DFT results

IrRbS2 (R-3m, No. 166) | GW (G₀W₀@r2SCAN) | calculated band gap Eg: 2.06 eV
BeSSeTe2Zn3 (Pmm2, No. 25) | DFT-r2SCAN | εs: 9.7
ZrS2Br2 (C2/m), +2% biaxial strain in the (001) plane, other dimensions held | rVV10 (remark: without LO-TO splitting) | highest-frequency Γ mode without LO–TO splitting: 514 cm⁻¹
MgSc2Se4 (R-3m, No. 166) | PET-OMAD-S+D3(BJ) (machine-learned potential) | frequency of the lowest Γ-point optical mode (negative values denote imaginary frequencies): -26.58 cm⁻¹